DFT results

tetragonal ordered NaCaP0.5As0.5 (#99); HSE06 hybrid DFT; formation energy from the elements -0.81 eV per atom
tetragonal YRh2Sn (#139), +1.5% [110]/[001] shear strain; DFT (PBEsol); lowest zone-center optical phonon frequency (negative if imaginary) 123.7 cm^-1
rhombohedral ordered GeS0.2Se0.6Te0.2 (#160), +1% equibiaxial strain in (0001); PET-OMAD-S (machine-learned potential) (remark: without LO-TO splitting); maximum zone-center phonon frequency (no LO-TO splitting) 236 cm^-1
tetragonal NbTa2W3 (#123); r2SCAN+SOC; V/N 16.8 Å3/atom
tetragonal MnCo5As (#123); MACE-MPA-0 (machine-learned potential); formation energy from the elements 0.02 eV per atom
orthorhombic Ti3Mo5 (#65); HSE06 hybrid DFT; V/N 15.5 Å3/atom
NiAs-type niobium monosulfide; AM05; N(E) within ~0.2 eV of EF 0.641 states/eV per atom; average vF 5.260 10⁵ m/s
orthorhombic CdHg2Zn3Se6 (#25); HSE06 hybrid DFT; calculated minimum direct band gap 1.181 eV